First-principles data

Q: What does HSE06 give for the (110) surface plane of RhMoTaTi (space group F$\bar{4}$3m) (slab thickness = 6.6 Å) (remark: doubtful: it includes the strain energy of another functional's geometry)?
A: The surface energy σ is 2.92 J m-2.

Task: estimate the PBEsol result for the (001) surface of SrCaInN (space group Cmcm) (9.9 Å film).
Answer: surface energy σ 0.66 J m-2

Task: estimate the PET-MAD-S 1.6 (machine-learned potential) result for the (010) surface plane of Al$_2$In$_3$P$_5$ (space group Cm) (slab thickness = 4.0 Å).
Answer: surface energy σ 0.67 J m-2

Task: estimate the BLYP result for the (010) surface plane of In$_2$CuCa (space group Cmcm) (slab thickness = 16.0 Å) (remark: doubtful: it includes the strain energy of another functional's geometry).
Answer: surface energy σ 0.33 J m-2